First-principles data

CaGeSeO6 [P312] by DFT-PBEsol -> Voigt–Reuss–Hill shear modulus 63.96 GPa, modulus of elasticity (Hill average) 163.2 GPa, stiffness matrix element C11 286.7 GPa, stiffness matrix element C12 117.6 GPa, stiffness matrix element C13 57.38 GPa
Cr2NiCu [P4/mmm] by PET-OMat-S (machine-learned potential) -> Voigt–Reuss–Hill shear modulus 79.87 GPa, modulus of elasticity (Hill average) 212.8 GPa, ω_max(Γ) of the simulation cell 291.2 cm⁻¹, polycrystalline Poisson's ratio ν (Hill average) 0.332
silicon monoselenide (SiSe) [Fm-3m] by rev-vdW-DF2 -> Voigt–Reuss–Hill shear modulus 47.47 GPa, modulus of elasticity (Hill average) 113.6 GPa, ΔE relative to Cmc21 292.0 meV atom⁻¹, polycrystalline Poisson's ratio ν (Hill average) 0.197, longitudinal wave velocity of the polycrystalline aggregate 5.376 km s⁻¹, S-wave velocity of the polycrystalline material 3.303 km s⁻¹
TaNbN [P4/nmm] by PET-OMat-S (machine-learned potential) -> Voigt–Reuss–Hill shear modulus 81.42 GPa, modulus of elasticity (Hill average) 220.2 GPa, stiffness matrix element C11 372.3 GPa, stiffness matrix element C12 196.8 GPa, stiffness matrix element C13 201.9 GPa, stiffness matrix element C33 299.3 GPa